| Crystal | System | Theory | Remark | log10 of the forward rate constant in s⁻¹ at 200 °C | log10 of the forward rate constant in s⁻¹ at 300 °C | log10 of the forward rate constant in s⁻¹ at 400 °C |
|---|---|---|---|---|---|---|
| dissociation of adsorbed CH3CH(CH3)OH into adsorbed CH3C(CH3)OH and H on Cl-precovered Ir(111) (7.8 Cl atoms per nm²) | cell cross-section 1.03 nm^2 | harmonic transition-state theory on r2SCAN+rVV10//rev-vdW-DF2 | the same calculation in rev-vdW-DF2 missed its lab check on clean surfaces' barriers; the layer rearranges into a higher form than its reference, and a lower one may exist; the barrier may be too high, as the path starts above the reactants' lowest state; the search may have missed a lower arrangement of the layer; the barrier may be too low, as DFT didn't follow the whole path; may be too fast, as any rise to the separated fragments isn't counted | 6.2 | 7.4 | 8.3 |